| Formula | Symmetry | Method | Formation energy [eV per atom] |
|---|---|---|---|
| pyrochlore La2Ti2O7 | #227 | HSE06 | -3.43 |
| CaZnSn | P63mc | r2SCAN | -0.59 |
| TaCo3Ga2 | P-3m1 | PBEsol | -0.35 |
| TaNi2Te2 | #62 | r²SCAN+rVV10 | -0.38 |